Compound, Space group, Case, Method, Remark, Energy relative to the P31m order with 67% unlike pairs [meV/atom]
Na2LiGa3S3Se3, P31m, P31m order with 33% unlike pairs, WC, doubtful: it includes the strain energy of another functional's geometry, -5.263